Simulation summary

With r2SCAN+rVV10 with HSE06 band edges, we obtain for R-3m CuAlO₂(01-12) contacted by R-3m PtCoO₂(01-12) (remark: this method failed a lab check: a barrier's change between two metals on one substrate) an electron barrier of 2.13 eV and a hole barrier of 1.37 eV.

With r2SCAN+rVV10, we obtain for P-3m1 MgBr2(0001) on P42/mnm MgH2(110) a work of separation of 0.175 J/m², a shortest distance across of 2.99 Å and an interface dipole of -0.116 eV.

With r2SCAN+rVV10 with HSE06 band edges, we obtain for a Fm-3m RbI(110)/Immm CsS(101) stack a valence offset (film less substrate) of -1.93 eV and a conduction offset (film less substrate) of -0.0321 eV.

With DFT (r2SCAN), we obtain for a Ba/a-SiO₂ stack (remark: a learned potential made the glass) an effective work function of 2.81 eV and a work function of the parted electrode of 2.28 eV.

With r2SCAN+rVV10 with HSE06 band edges, we obtain for I-42d AgGaS₂(110) contacted by I4/mmm In(001) (remark: this method failed a lab check: a barrier's change between two metals on one substrate) an electron barrier of 0.942 eV and a hole barrier of 1.33 eV.

Calculations on P6₃/mmc NbSe₂(0001) on a Fm-3m ZrC(100) substrate with r2SCAN+rVV10 yield a work of separation of 0.852 J/m², a shortest distance across of 2.86 Å and a contact potential of 1.55 eV.

With dielectric-dependent PBE0, we obtain for a-Si₀.₈La₀.₂O₁.₃₈N₀.₃₅ in contact with 4H-SiC (remark: a learned potential made the glass) a calculated insulator gap of 6.54 eV.

Calculations on the VN(100)/monolayer PtTe₂ junction with r2SCAN+rVV10 with HSE06 band edges (remark: this method failed a lab check: a barrier's change between two contacts, against spectra) yield an electron barrier of 0.518 eV and a hole barrier of 0.134 eV.

With r2SCAN+rVV10 with HSE06 band edges, we obtain for Fm-3m CaS(100) contacted by P-6m2 NbN(10-12), fit 2 (remark: this method failed a lab check: a barrier's change between two metals on one substrate) an electron barrier of 0.761 eV and a hole barrier of 2.63 eV.

With r2SCAN+rVV10 with HSE06 band edges, we obtain for P6₃mc ZnO(10-10) contacted by Pm-3m TbHg(100), fit 2 (remark: this method failed a lab check: a barrier's change between two metals on one substrate; 4f levels left out) an electron barrier of -0.257 eV and a hole barrier of 2.78 eV.

Calculations on Cd₃GeO₅ (P2₁, no. 4) with DFT (r2SCAN) yield a density of 6.57 g/cm³, an energy above competing phases of 20 meV/atom and a cohesive energy of 3.84 eV/atom.

With HSE06 with spin–orbit coupling, we obtain for an InGaSb (18.75% In)/In₀.₁₈₇₅Al₀.₈₁₂₅As₀.₂₅Sb₀.₇₅ heterostructure grown on GaSb(001) a hole barrier from the first layer into the second of 0.545 eV and a calculated first layer's gap of 0.425 eV.

Calculations on Fdd2 PtF₄(010) on a P-1 HfZrO₄(110) [baddeleyite (110)] substrate with r2SCAN+rVV10 yield a work of separation of 0.616 J/m², a shortest distance across of 2.20 Å and an interface dipole of 3.19 eV.

With HSE06 with spin–orbit coupling, we obtain for a GaAsSb (68.75% Sb)/InAlAs (6.25% In) heterostructure grown on In₀.₂₅Ga₀.₇₅As(001) an electron barrier from the first layer into the second of -0.0916 eV, a hole barrier from the first layer into the second of 1.23 eV, a calculated first layer's gap of 0.727 eV and a calculated second layer's gap of 1.87 eV.

Calculations on P21/m ZrTe3(001) on P-3m1 MgBr2(0001) with r2SCAN+rVV10 yield a shortest distance across of 3.82 Å and an interface dipole of 0.0781 eV.

With r2SCAN+rVV10 with HSE06 band edges, we obtain for a Cmcm CaSO₄(010)/Ia-3 Sc₂O₃(100) stack a valence offset (film less substrate) of -0.880 eV and a conduction offset (film less substrate) of 1.65 eV.

With r2SCAN+rVV10 with HSE06 band edges, we obtain for a P6₃/mmc MoTe₂(0001)/Pmc2₁ AlGaN₂(010) [wurtzite (10-10)] stack a valence offset (film less substrate) of 1.56 eV and a conduction offset (film less substrate) of -1.62 eV.

Calculations on P4/mmm NbRu(111) on Pnma MoO3(100) with r2SCAN+rVV10 with HSE06 band edges (remark: this method failed a lab check: a barrier's change between two metals on one substrate) yield an electron barrier of 0.179 eV and a hole barrier of 3.02 eV.

With r2SCAN+rVV10, we obtain for an Ir(001)/NaTaO₃(001) (orthorhombic perovskite structure) stack (remark: this method failed a lab check: a work of adhesion's change between two substrates) a work of separation of 1.61 J/m², a work of adhesion (at most twice the metal's surface energy) of 1.61 J/m² and a contact angle of 123 degrees.

Calculations on Pbca HfO₂(001) on a P4₃2₁2 ZnP₂(001) substrate with r2SCAN+rVV10 yield a work of separation of 0.786 J/m², a shortest distance across of 2.00 Å and an interface dipole of 0.546 eV.

With r2SCAN+rVV10, we obtain for P42/mnm MgF2(110) on Fm-3m CdF2(110) a work of separation of 0.876 J/m², a shortest distance across of 1.98 Å and an interface dipole of 1.54 eV.

Calculations on Pnma Ni2Si(100) on P63/mmc Li3As(10-10), fit 3 with r2SCAN+rVV10 with HSE06 band edges (remark: this method failed a lab check: a barrier's change between two metals on one substrate) yield an electron barrier of 0.0969 eV and a hole barrier of 0.985 eV.

Calculations on the TiS₂/monolayer WS₂ junction with r2SCAN+rVV10 yield a unrelaxed work of separation of 0.281 J/m², a spacing of 3.32 Å, a work function of the contact of 5.95 eV and a change of vacuum level on adding the sheet of -0.219 eV.

With r2SCAN+rVV10, we obtain for P6₃/mmc Ti(0001) on a P-3m1 Ba₅Nb₄O₁₅(0001) substrate a shortest distance across of 1.91 Å and an interface dipole of 2.41 eV.

With r2SCAN+rVV10 with HSE06 band edges, we obtain for Fm-3m KCl(100) contacted by I4/mmm MoSi₂(001) (remark: this method failed a lab check: a barrier's change between two metals on one substrate) an electron barrier of 3.72 eV and a hole barrier of 2.88 eV.

With r2SCAN+rVV10, we obtain for Fd-3m Y₂Ti₂O₇(100) on an Ia-3 Sc₂O₃(100) substrate a work of separation of 1.37 J/m², a shortest distance across of 1.91 Å and an interface dipole of -0.0567 eV.

With r2SCAN+rVV10, we obtain for F-43m GaAs(110) on a Pmc2₁ ScAlN₂(010) [wurtzite (10-10)] substrate, fit 2 a work of separation of 1.32 J/m², a shortest distance across of 1.94 Å and an interface dipole of 2.77 eV.

Calculations on a Fm-3m Li₂S(110)/P6₃mc GaN(11-20) stack with r2SCAN+rVV10 with HSE06 band edges yield a valence offset (film less substrate) of -0.440 eV and a conduction offset (film less substrate) of 0.685 eV.

Calculations on the Sn/GaAs(100) contact with r2SCAN with HSE06 band edges (remark: this method failed a lab check: a barrier's change between two contacts on one III–V crystal; this method failed a lab check: a barrier's change between two nitrides or other such compounds on Si or Ge) yield an electron barrier of 0.543 eV and a hole barrier of 0.682 eV. When Sn on GaAs is measured, the Schottky barrier for electrons is 0.8 eV ((100) face, n-type, clean surface, C-V).

With r2SCAN+rVV10, we obtain for P63/mmc NbSe2(0001) on I4/mmm PbF4(001) (remark: this method failed a lab check: work of separation) a work of separation of 0.332 J/m².

Calculations on Ta₃N (tantalum nitride) (C2/m, no. 12) with DFT (r2SCAN) yield a density of 15.65 g/cm³, a cohesive energy of 7.90 eV/atom and a states at Fermi level of 0.403 per eV per atom.

Calculations on Fm-3m CaS(100) on P4/nmm LaOF(001) with r2SCAN+rVV10 with HSE06 band edges yield a valence offset (film less substrate) of 0.986 eV and a conduction offset (film less substrate) of -2.01 eV.